1. Y2InSn2 (P4/mbm), (100) surface plane, thickness t = 15.4 Å: DFT-r2SCAN nearest-neighbor distance averaged over all atoms 2.995 Å, slab thickness d between the centres of the outermost atoms 13.93 Å, minimum nearest-neighbour distance 2.877 Å
2. Ba2AuP, slab cut parallel to the (110) plane, approximately 8 Å thick, indexed in the ordered unit cell, with Bi on the outermost P sites: DFT-PBEsol (remark: doubtful) nearest-neighbor distance averaged over all atoms 3.326 Å
3. AlB2As3 (I-4m2), (100) surface plane, thickness t = 8.9 Å: DFT-r2SCAN nearest-neighbor distance averaged over all atoms 2.134 Å, slab thickness d between the centres of the outermost atoms 7.819 Å, minimum nearest-neighbour distance 2.005 Å
4. MgY2F8 (C2/m), (001) surface, 4.3 Å film: DFT-HSE06 nearest-neighbor distance averaged over all atoms 2.047 Å, slab thickness d between the centres of the outermost atoms 3.099 Å, minimum nearest-neighbour distance 1.961 Å
5. Sr2Ni3, (110) film, about 9 Å thick, with Ba for the outermost Sr: DFT-PBEsol nearest-neighbor distance averaged over all atoms 2.536 Å, height difference Δz between the highest and lowest atoms 8.782 Å, substituent–host nearest-neighbor distance in the film 2.721 Å
6. Sr2CaAg3 (P-3m1), (10-10) surface plane, thickness t = 9.3 Å: DFT-r2SCAN nearest-neighbor distance averaged over all atoms 3.088 Å, slab thickness d between the centres of the outermost atoms 8.588 Å, minimum nearest-neighbour distance 2.987 Å
7. BaMgO2 (P4/nmm), (100) surface, 7.8 Å film: DFT-HSE06 nearest-neighbor distance averaged over all atoms 2.146 Å, slab thickness d between the centres of the outermost atoms 6.020 Å, minimum nearest-neighbour distance 1.994 Å
8. TiPd4 (I4/m), (110) surface plane, thickness t = 8.7 Å: DFT-r2SCAN nearest-neighbor distance averaged over all atoms 2.669 Å, slab thickness d between the centres of the outermost atoms 7.594 Å, minimum nearest-neighbour distance 2.640 Å
9. SrCoZnP (P4/nmm), (101) surface, 10.6 Å film: DFT-PBEsol nearest-neighbor distance averaged over all atoms 2.438 Å, slab thickness d between the centres of the outermost atoms 9.598 Å, minimum nearest-neighbour distance 2.088 Å
10. tetragonal VIr, (101) surface plane, thickness t = 13.1 Å: DFT-r2SCAN nearest-neighbor distance averaged over all atoms 2.552 Å, slab thickness d between the centres of the outermost atoms 11.11 Å, minimum nearest-neighbour distance 2.528 Å
11. CaCl2, (101) film, about 14 Å thick, with Br for the outermost Cl: DFT-PBEsol nearest-neighbor distance averaged over all atoms 2.707 Å, height difference Δz between the highest and lowest atoms 12.68 Å, substituent–host nearest-neighbor distance in the film 2.775 Å
12. Sc5BiSe4 (Immm), (010) surface plane, thickness t = 8.3 Å: DFT-r2SCAN nearest-neighbor distance averaged over all atoms 2.687 Å, slab thickness d between the centres of the outermost atoms 6.361 Å, minimum nearest-neighbour distance 2.540 Å
13. Ta2S3 (P21/m), (110) surface, 11.4 Å film: DFT-r2SCAN nearest-neighbor distance averaged over all atoms 2.381 Å, slab thickness d between the centres of the outermost atoms 10.70 Å, minimum nearest-neighbour distance 2.251 Å
14. GdCuGe (P63/mmc), (11-20) surface plane, thickness t = 6.3 Å: DFT-PBEsol nearest-neighbor distance averaged over all atoms 2.576 Å, slab thickness d between the centres of the outermost atoms 4.407 Å, minimum nearest-neighbour distance 2.373 Å
15. InCdBr3 (Pnma), (010) surface plane, thickness t = 8.1 Å: DFT-PBEsol nearest-neighbor distance averaged over all atoms 2.678 Å, slab thickness d between the centres of the outermost atoms 9.247 Å, minimum nearest-neighbour distance 2.560 Å
16. Sr3Cu4Al2 (C2/m), (110) surface plane, thickness t = 16.0 Å: DFT-r2SCAN nearest-neighbor distance averaged over all atoms 2.689 Å, slab thickness d between the centres of the outermost atoms 15.40 Å, minimum nearest-neighbour distance 2.395 Å
17. Ta5Mo4 (I4/mmm), (110) surface plane, thickness t = 13.6 Å: DFT-r2SCAN nearest-neighbor distance averaged over all atoms 2.732 Å, slab thickness d between the centres of the outermost atoms 11.30 Å, minimum nearest-neighbour distance 2.713 Å
18. BaAuGa2, (11-20) film, about 9 Å thick (on the ordered crystal's own axes), with Al for the outermost Ga: DFT-PBEsol nearest-neighbor distance averaged over all atoms 2.788 Å, height difference Δz between the highest and lowest atoms 7.035 Å, substituent–host nearest-neighbor distance in the film 2.582 Å
19. RbLiBr2 (Immm), (100) surface, 10.7 Å film: DFT-HSE06 nearest-neighbor distance averaged over all atoms 2.686 Å, slab thickness d between the centres of the outermost atoms 8.630 Å, minimum nearest-neighbour distance 2.393 Å
20. Mg2SSe (I-42d), (110) surface plane, thickness t = 8.2 Å: DFT-HSE06 nearest-neighbor distance averaged over all atoms 2.425 Å, slab thickness d between the centres of the outermost atoms 6.507 Å, minimum nearest-neighbour distance 2.358 Å
21. CaSc4Pd5 (P4/mmm), (110) surface plane, thickness t = 9.4 Å: DFT-r2SCAN nearest-neighbor distance averaged over all atoms 2.728 Å, slab thickness d between the centres of the outermost atoms 7.729 Å, minimum nearest-neighbour distance 2.615 Å
22. Sc2TiNbGe2 (P-4m2), (001) surface plane, thickness t = 7.3 Å: DFT-r2SCAN nearest-neighbor distance averaged over all atoms 2.783 Å, slab thickness d between the centres of the outermost atoms 4.883 Å, minimum nearest-neighbour distance 2.765 Å
23. Y3Ag2Al (P-3m1), (10-10) surface, 8.7 Å film: DFT-r2SCAN nearest-neighbor distance averaged over all atoms 2.979 Å, slab thickness d between the centres of the outermost atoms 7.149 Å, minimum nearest-neighbour distance 2.870 Å
24. SnFBr (P21/m), sheet, 3 layers: r²SCAN+rVV10 nearest-neighbor distance averaged over all atoms 2.375 Å, height difference Δz between the highest and lowest atoms 15.18 Å, average layer-to-layer distance 5.878 Å
25. iridium (R-3m), (10-11) surface plane, thickness t = 11.7 Å: DFT-r2SCAN nearest-neighbor distance averaged over all atoms 2.670 Å, slab thickness d between the centres of the outermost atoms 10.10 Å, minimum nearest-neighbour distance 2.626 Å
26. WAg (Cmme), (100) surface, 4.7 Å film: DFT-r2SCAN nearest-neighbor distance averaged over all atoms 2.685 Å, slab thickness d between the centres of the outermost atoms 3.506 Å, minimum nearest-neighbour distance 2.534 Å
27. Mg3Ir2RhGa3 (P-62m), (10-10) surface, 6.3 Å film: DFT-r2SCAN nearest-neighbor distance averaged over all atoms 2.563 Å, slab thickness d between the centres of the outermost atoms 4.810 Å, minimum nearest-neighbour distance 2.496 Å
28. B-tantala, (001) surface plane, thickness t = 13.4 Å: DFT-HSE06 nearest-neighbor distance averaged over all atoms 1.871 Å, slab thickness d between the centres of the outermost atoms 14.61 Å, minimum nearest-neighbour distance 1.727 Å
29. W5Mo4 (I4/mmm), (101) surface, 11.9 Å film: DFT-r2SCAN nearest-neighbor distance averaged over all atoms 2.651 Å, slab thickness d between the centres of the outermost atoms 10.62 Å, minimum nearest-neighbour distance 2.556 Å
30. Cd2HgTe3 (Pmn21), (100) surface plane, thickness t = 6.9 Å: DFT-HSE06 nearest-neighbor distance averaged over all atoms 2.789 Å, slab thickness d between the centres of the outermost atoms 5.023 Å, minimum nearest-neighbour distance 2.768 Å
31. MgSc2B6, slab cut parallel to the (10-10) plane, ~14 Å slab cut parallel to {11-20} of the hexagonal parent structure, with Zr occupying the outermost Sc sites: DFT-PBEsol nearest-neighbor distance averaged over all atoms 1.983 Å, height difference Δz between the highest and lowest atoms 12.59 Å, substituent–host nearest-neighbor distance in the film 2.536 Å
32. MnP-type platinum monogermanide, (110) surface plane, thickness t = 4.7 Å: DFT-r2SCAN nearest-neighbor distance averaged over all atoms 2.454 Å, slab thickness d between the centres of the outermost atoms 3.750 Å, minimum nearest-neighbour distance 2.399 Å